Crystal & System & Method & Net spin on all the C atoms [electrons] & Net spin on all the Mo atoms [electrons] & Net spin on all the Si atoms [electrons] \\
\hline
4H-carborundum & Mo atom occupying a Si lattice site (MoSi), 4H host, nearly Cs-symmetric S = 1/2 center at the silicon k site, net charge +1 & DD-PBE0 on HSE06 geometries & 0.10 & 0.76 & 0.14 \\